Calculated properties

Within r²SCAN, the (321) surface of Pt3In3Sn4 (space group Im-3m) is found to have a work function φ of 4.4 eV. BaAlAsO (space group Cmcm) was studied in r²SCAN, where its formation energy equals -2.0 eV/atom. Within r²SCAN, the (310) surface of SrCu9Al4 (space group I4/mcm) is found to have a surface energy per unit area of 1.5 J m⁻². Cr2V4N7 (space group P-6m2) was studied in r²SCAN, where its modulus of rigidity (G) equals 269 GPa and its Young's modulus equals 632 GPa. The (100) surface of Os2Te3Se (space group P21) was studied in r²SCAN, where its surface energy per unit area equals 1.1 J m⁻². In the lab, LaTa3O9 (perovskite) shows a band gap of 3.87 eV. LaTa3O9 (space group Pnma) was studied in HSE, where its theoretical Eg^dir equals 4.34 eV and its theoretical fundamental gap including spin–orbit effects equals 4.31 eV. CrTe16S7O56 (space group Pm) was studied in r²SCAN+rVV10, where its volume equals 14 Å^3/atom. CuGaTeS (space group Cc) was studied in r²SCAN+rVV10, where its magnetic moment per atom equals 0.0 μ_B/atom.